With PBEsol, we obtain for TaZrC (tantalum zirconium carbide) (space group P3m1) a V/N of 15 Å³ per atom.
Calculations on CsKSe (space group F-43m) with r²SCAN+D4 yield a K_0 of 15 GPa.
Calculations on VFeIrGe (vanadium iron iridium germanide) (space group F-43m) (keeping the VFeCoGe lattice) with PBE yield a mean nearest-neighbour (NN) spacing of 2.487 Å and a mean distance between the iridium site and the 8 closest atoms of 2.487 Å.
Calculations on B20 CoSi (space group P213) with PBE yield a V/N of 11 Å³ per atom.
Calculations on hexagonal Na3Sb (space group P63/mmc) (+0.8% (0001) biaxial strain) with RPBE (remark: without LO-TO splitting) yield a highest optical phonon frequency at Γ of 193 cm-1.
With SevenNet-l3i5 (machine-learned potential), we obtain for SnSiGe2 (space group Pm) a V/N of 25 Å³ per atom.
Calculations on w-BN (+0.5% strain applied along the [0001] axis) with PBEsol yield a strain energy E_s of 0.456 meV/atom and a uniaxial normal stress (compression negative) of 5.127 GPa.
Calculations on Bi2Te (bismuth telluride) (space group P-3m1) (-0.75% (0001) biaxial strain) with PBE yield a strain energy E_s of 0.275 meV/atom and a half-trace of the in-plane stress tensor (compression negative) of -0.309 GPa.
Calculations on a two-dimensional structure of WMoSe4 (tungsten molybdenum selenide) (uniaxially strained in-plane by +1.5%, normal to a shortest lattice vector) with PBEsol yield a conduction band minimum below the vacuum level of 3.8 eV.
Calculations on MgScAlO4 (magnesium scandium aluminum oxide) (space group Aem2) (P = 6 GPa) with PBE0 yield a calculated smallest direct gap of 5.889 eV.
With PBE, we obtain for a two-dimensional structure of TiSe2 (titanium selenide) (remark: without LO-TO splitting) a highest optical phonon frequency at Γ of 296 cm-1.
With SevenNet-l3i5 (machine-learned potential), we obtain for a sheet of SnSe2 (-1.2% biaxial strain in its plane) a strain energy E_s of 2.312 meV/atom and a mean normal membrane stress (tension positive) of -0.753 N/m.